Calculated properties

HSE06 hybrid DFT predicts that Au-site Zn in orthorhombic LaYAuSi3 (Fmmm, no. 69) (1 in every 4 substituted) has an electronic DOS in a window of about ±0.4 eV centered on the Fermi energy of 0.278 states/eV per atom.
DFT (PBEsol) predicts that Ti-site vanadium (site 3 of 3) in trigonal Ti3CrAl2C2 (P3m1, no. 156) (1 in every 12 substituted) has an electronic DOS in a window of about ±0.4 eV centered on the Fermi energy of 0.506 states/eV per atom.
r2SCAN+D3(BJ)-ATM predicts that monoclinic AgPd7 (C2/m, no. 12) has an electronic DOS in a window of about ±0.4 eV centered on the Fermi energy of 1.469 states/eV per atom.
HSE12s predicts that Pt-site Fe in A15 Mo3Pt (Pm-3n, no. 223) (1 in every 8 substituted) (remark: doubtful: the cell isn't fully relaxed) has an electronic DOS in a window of about ±0.4 eV centered on the Fermi energy of 0.770 states/eV per atom, an electron spin polarization in an energy window around EF of 0.06 %, a total spin moment ms of the cell of 3.762 μ_B and a largest local magnetic moment (spin contribution) of 3.586 μ_B.